Cr2AsTe6 in P-31m / r²SCAN+rVV10 / volume 26.6 A^3/atom
Au2Ge3 in P63/mmc / MS-PBEl / volume 19.8 A^3/atom
CaAg2Se4 in I41/a, at 4 GPa / r2SCAN / volume 22.1 A^3/atom
monoclinic InGa3P2Sb2 in #9 / PBEsol / volume 25.5 A^3/atom